Calculated properties

HSE06 on r²SCAN geometries predicts that an O atom (bonded to 2 In and 1 Ga; to 3 In and 1 Ga without the defect; 1.58 Å from the defect) at interstitial H (charge -1; as a hydroxyl; nearest metals Ga at 2.3 Å, Ga at 2.5 Å, Zn at 2.8 Å, In at 2.9 Å and In at 3.0 Å) in InGaZnO₄ with an amorphous structure (remark: such values missed their lab check; a learned potential made the glass; it may ionize in a larger cell; metals trap two of the electrons, and in HSE06 such forms are almost never as stable as charge +1; includes a lasting rearrangement of the glass; the sign means little, as η is near 1) has a C_Q(¹⁷O) of 3.51 MHz.
DFT (r2SCAN) gives wurtzite AlN with In on 16.7% of the cation sites ((0001) film at +2% biaxial strain, one quasi-random Al40In8N48 cell) (remark: the same calculation in HSE06 missed its lab check) a computed bandgap energy (counting any defect levels) of 3.1 eV.
rev-vdW-DF2 gives the reaction Hf(N(CH3)2)N* → HfN* + N(CH3)2* on Hf/N-terminated HfN(100) (remark: the program warned about an electronic state) a Hf-N bond length in the transition state (breaking bond) of 3.29 Å, a TS imaginary mode frequency with a frozen slab (absolute value) of 71 cm⁻¹, a q_Bader(ads) at the TS of -1.04 e and a zero-point vibrational energy correction to the forward reaction barrier of -0.04 eV.
RPBE//r²SCAN+rVV10 gives the reaction MoO2Cl2 → MoO2Cl* + Cl* (dissociative adsorption) on uncovered Ni(111) surface (in-plane supercell area 0.83 nm²) (remark: not checked against measurements; a more strongly bound state lies off this path) an adsorption energy before reaction (negative if bound) of 0.06 eV.
hybrid DFT (HSE06) predicts that Mo_Se–V_Se complex with both defects in the same Se plane of free-standing monolayer 2H-MoSe₂ (remark: such sites, shapes and spins missed their lab check) has a net magnetic moment from spin at q = +1 of 1 μB.
DFT (PBEsol) gives polar orthorhombic (Pca21) Hf₀.₅Zr₀.₅O₂ with Ga on 12.5% of the cation sites and compensating vacancies on 3.12% of the O sites ((001) film, ε_xx = ε_yy = -2%, single SQS cell (Hf₁₄Zr₁₄Ga₄O₆₂)) (remark: not checked against measurements) a lattice parameter a of 5.139 Å, a cell parameter b of 4.913 Å and a c lattice parameter of 5.121 Å.
HSE06 ΔSCF on r²SCAN+rVV10 geometries predicts that a Si atom (bonded to N and 3 C) of intact adsorbed SiMe3(NMe2) on pristine GaAs(110) (coverage 0.74 × 10¹⁴ cm⁻²) (remark: not checked against measurements) has an E_B(Si 2p3/2) − E_B(Si 2p3/2, Si bonded to N and 3 C in SiMe3(NMe2) gas) of 0.39 eV.
ωB97X-D3(BJ) gives the gas-phase reaction WF6 + cyclo[OSiH2OSiH2OSiH2] → W(OSiH2OSiH2OSiH2F)F5 (second reactant: a molecular model of a siloxane ring of three Si; surface modeled: silica) a Hirshfeld charge on W in the product of 0.97 e and a Hirshfeld charge of the reaction-site Si atom in the product of 0.50 e.
HISS predicts that the O-site F dopant in amorphous InGaZnO (In/Ga/Zn = 2/1/1) (site-averaged, E_F at the CBM, relative to ½F₂ and ½O₂) (remark: a learned potential made the glass; not checked against measurements; the sites that gave a value needn't be typical; some sites trap no further electrons; some of its traps are shallow in r2SCAN, and may ionise in a larger cell) has an E_form, charge state -1 of 0.62 eV.
transition-state theory on optB88-vdW//r²SCAN+rVV10 predicts that the reaction [C6H6N]* + SiH2I2 → I* + [C6H6N]SiH2I* at a full inhibitor layer of aniline (bound by aniline → C6H6N* + ½ H2; 4.5 per nm²), less one molecule per cell, on pristine TiN(100) (1.78 nm² slab cell, gas phase at 10 Pa) (remark: not checked against measurements; with estimated vibrations) has a log10 of the rate constant from the adsorbed state in s⁻¹ at 400 °C of 3.7.
r²SCAN+rVV10 on rev-vdW-DF2 geometries predicts that an ordered monolayer of the phosphonic acid C10H6F17O3P (R-PO(OH)2 → RPO3* + H2, R = 1H,1H,2H,2H-perfluorodecyl) on unmodified copper (100) (molecular coverage 3.16 nm⁻², 1 per periodic cell) (remark: this kind of calculation missed its lab check; such changes were mostly too negative) has a ΔWF upon coating of 1.70 eV.
r²SCAN with spin–orbit coupling predicts that PdHfGe (No. 11) (crystal structure from r2SCAN, cell edges b, a, c in order of increasing length) has a Fermi velocity averaged over the Fermi surface of 3.07 ×10⁵ m/s.
rev-vdW-DF2 gives *CCH₂CHC → *CCHCHC + *H over Ir(211) a C-H bond length in the transition state (breaking bond) of 1.52 Å, a TS imaginary mode frequency with a frozen slab (absolute value) of 940 cm⁻¹, a q_Bader(ads) at the TS of -0.67 e and a zero-point vibrational energy correction to the forward reaction barrier of -0.16 eV.
hybrid DFT (HSE06) predicts that interstitial chlorine in amorphous In₂O₃ (averaged across sites, E_F at the CBM, relative to half the Cl₂ energy) (remark: a learned potential made the glass; not checked against measurements) has an E_form, charge state -1 of -0.18 eV.
DFT (r2SCAN) gives an O atom (bonded to 2 In, 1 Ga and 1 Zn at 1.84 to 2.36 Å) in amorphous In-Ga-Zn oxide (In:Ga:Zn = 3:1:2) (defect-free, quenched sample 2) (remark: such values missed their lab check; a learned potential made the glass) a C_Q(¹⁷O) of 3.27 MHz and an EFG asymmetry parameter η of 0.64.
ωB97M-V//ωB97X-D3(BJ) predicts that gaseous HfCl(NEtMe) (name: chloro(ethylmethylamido)hafnium) (remark: not checked against measurements; the spin-orbit correction may lower a closed shell slightly too much) has an electron affinity (adiabatic) of 0.49 eV.
DFT (r2SCAN) gives a (0 0 1)-oriented NiSi surface (No. 62) (MnP-type structure, axes b < a < c, 16.7 Å slab, relaxed in the 1×1 cell, cut between atomic planes 0.93 Å apart, with Si outermost on both sides, for the Ni atom 1.10 Å below the outermost atom) an outward displacement from the ideal bulk position of -0.02 Å, a lateral displacement relative to the bulk-terminated position of 0.00 Å, a partial charge from Bader analysis of -0.56 e and a shortest Ni-Si interatomic distance of 2.244 Å.
transition-state theory on rev-vdW-DF2//r²SCAN+rVV10 predicts that the reaction [C8H17S]* + MoO2Cl2 → Cl* + [C8H17S]MoO2Cl at a full inhibitor layer of 1-octanethiol (bound by OctSH + OH* → C8H17S* + H2O; 4.5 per nm²), less one molecule per cell, on amorphous Al₂O₃ surface bearing 7.2 OH groups per nm² (1.11 nm² slab cell, gas phase at 10 Pa) (remark: not checked against measurements; one patch of a glass that a learned potential made; the slab has a lower form; with estimated vibrations) has a k_B T² d ln k_des/dT for the gaseous product at 400 °C of 1.00 eV and a log10 k_des (k_des in s⁻¹) for the gaseous product at 400 °C of 11.9.
HSE06 on r²SCAN geometries predicts that an In atom (bonded to 5 O and 1 H; to 5 O without the defect; 1.79 Å from the defect) at an O vacancy holding two H (charge 0; as two H on metals; the missing O was bonded to 2 In, 1 Ga and 1 Zn; nearest metals In at 1.6 Å, Ga at 1.8 Å, Zn at 2.7 Å, In at 3.3 Å and Ga at 3.8 Å) in non-crystalline In–Ga–Zn oxide with [In]:[Ga]:[Zn] = 1:3:2 (remark: such values missed their lab check, which had only other elements; a learned potential made the glass; the structure isn't a minimum in HSE06; includes a lasting rearrangement of the glass) has a ¹¹⁵In quadrupole coupling C_Q (eQV_zz/h) of 213 MHz.
RPBE on rescaled rev-vdW-DF2 geometries gives the Al/Rh-terminated (110) face of RhAl with one sulfur atom substituted at a top-layer aluminum site (S does not stay on-site when relaxed) (remark: the same calculation in rev-vdW-DF2 missed its lab check on pure metals) an E_sub (S from H₂S(g) − H₂(g), Al to Al(s)) of 1.29 eV and a segregation energy relative to the equivalent site 4.3 Å below the surface (negative if this site is favored) of -2.93 eV.
transition-state theory on ωB97M-V//PBE0-D3(BJ) predicts that the gas-phase reaction La(NEtMe)3 → LaH(NEtMe)2 + MeN=CHMe (remark: not checked against measurements; the saddle lies below the separated products) has a decadic logarithm of k∞ in s⁻¹ at a temperature of 200 °C of 1.2, a decadic logarithm of k∞ in s⁻¹ at a temperature of 300 °C of 4.5 and a decadic logarithm of k∞ in s⁻¹ at a temperature of 400 °C of 6.3.
LDA on rescaled PBEsol geometries predicts that the B step (close-packed, with a triangular microfacet) on the (111) surface of NiSi₂ (fluorite structure, unreconstructed, terrace ending in a whole Si-Ni-Si layer, one layer high, from the vicinal (553) surface with terraces 14.3 Å wide, second lowest-energy edge termination in PBEsol at midway chemical potentials, whose least coordinated atom is Ni with 4 neighbours, with 1 fewer Si atom per period than the crystal and its terraces would have) (remark: the same calculation in r2SCAN+rVV10 missed its lab check) has a step energy per repeat unit at the midpoint of the pure-element chemical potential limits of 915 meV, an E_step per unit length (μ midway between the pure-element limits) of 241.4 meV/Å, an E_step per period (Ni-rich, μ_Ni = μ of pure Ni) of 570 meV and an E_step per period (Si-rich, μ_Si = μ of pure Si) of 1260 meV.
hybrid DFT (HSE06) predicts that Ti migration by the vacancy mechanism in monoclinic ZrO2 (P21/c) (path: the lowest for long-range travel along one line, on Zr's site, paired with a vacancy of Zr, charge -4) (remark: a rival form or path lies close; not checked against measurements) has a migration volume (positive if pressure raises the barrier) of 1.9 Å^3, a strain derivative of the migration barrier for biaxial strain in the (001) plane (tensile positive) of -125 meV/% and a slope of the hopping barrier versus tensile strain for uniaxial loading along [100] of -10 meV/%.
HSE06 on r²SCAN+rVV10 geometries gives 2H-phase MoS₂ (P63/mmc) with 2.08% As-for-S substitution (dopant concentration 7.7×10²⁰ cm⁻³) (bulk layered material, ordered neutral dopants, lattice constants fixed at pristine r2SCAN+rVV10 values, SOC neglected) (remark: this method missed its lab check) a rigid-band m*_opt of the dopant-free host at matched hole concentration of 0.802 m_0 and an unscreened plasma energy of the undoped host in the rigid-band approximation at the same hole concentration of 1.15 eV.
transition-state theory on ωB97M-V//r²SCAN+rVV10 gives the reaction Si2H6 → SiH2(SiH3)* + H* (opening one of the surface's Si-Si bonds) on Cl-capped silicon (100)-(2×1) surface, one Cl on each atom of the dimers (1.18 nm² slab cell, gas phase at 10 Pa) (remark: r2SCAN+rVV10 missed its lab check on sticking probabilities; a higher saddle may lie on the way; a lower, reacted state exists; with estimated vibrations) a log10 of the rate constant from the adsorbed state in s⁻¹ at 250 °C of -11.0.
DFT (r2SCAN) predicts that a Liᵢ center in fluorite CaF₂ (remark: the guest may have taken a host atom's site; this charge state isn't settled) has a distance between Li and its nearest neighbor F in the -1 charge state of 1.72 Å.
r²SCAN+rVV10 gives vacancy-compensated Sc-doped ZrO₂ (monoclinic, P21/c) with 6.25% Sc on cation sites and 1.56% vacancies on O sites (epitaxially strained to the (001) plane of the polar phase at -3% biaxial strain, in its own lowest-energy orientation, single Zr₃₀Sc₂O₆₃ SQS) an average Born effective charge of Sc of 3.93 e, an average Born effective charge of Zr of 5.29 e and an average Born effective charge of O of -2.64 e.
rev-vdW-DF2 predicts that N–O bond scission of NO* to N* + O* over Co(0001) has a N-O bond length in the transition state (breaking bond) of 1.62 Å, a TS imaginary mode frequency with a frozen slab (absolute value) of 523 cm⁻¹, a q_Bader(ads) at the TS of -1.19 e and a zero-point vibrational energy correction to the forward reaction barrier of -0.06 eV.
DD-r²SCAN gives a V_Si center in sinoite (Si₂N₂O) (total spin moment of 0 μB in the -2 charge state and 1 μB in the -3 charge state, with a metastable structure in the -3 charge state) (remark: a lower electronic state was found; other motions may carry the capture; the carrier changes its orbital on the way; one vibration describes it poorly; such barriers missed their lab check, and real ones can be far lower) a Marcus barrier for hole capture in charge state -3 of 0.12 eV.
DFT (r2SCAN) gives an ordered alloy with N on 1 of 16 C sites in C (No. 227) (charge-neutral C₁₅N cell with R3m symmetry, sheared on the (111) plane in the [112̄] direction, remaining stresses relaxed to zero) (remark: not checked against measurements; the pure host may fail in another way; the cell distorts with no load, and only one orientation of that was followed; earlier instabilities weren't tested) a relative change in theoretical shear strength compared with the undoped material of -64.6 %.
LAK on r²SCAN geometries gives an O atom (bonded to 1 Ga and 3 Zn; 2.91 Å from the defect) at an O vacancy holding one H (charge -1; as H on metal; the missing O was bonded to 1 In and 2 Zn; nearest metals Zn at 1.9 Å, Zn at 2.2 Å, In at 2.4 Å, In at 2.8 Å and Zn at 3.1 Å) in non-crystalline In–Ga–Zn oxide with [In]:[Ga]:[Zn] = 2:1:3 (remark: such values missed their lab check; a learned potential made the glass; it may ionize in a larger cell; metals trap two of the electrons, and in HSE06 such forms are almost never as stable as charge +1) a C_Q(¹⁷O) of -3.21 MHz.
ωB97X-D3(BJ) predicts that the gas-phase abstraction Ru(C6H6)(chd) + OH → Ru(cyclo[CH2CHCHCHCHCH])(C6H6) + H2O (chd: 1,3-cyclohexadiene) has an activation entropy at 298 K and 1 bar relative to the separated reactants on the doublet surface of -155.8 J/(mol K) and a ZPE correction to the doublet barrier height measured from the isolated reactants of -2.9 kJ mol⁻¹.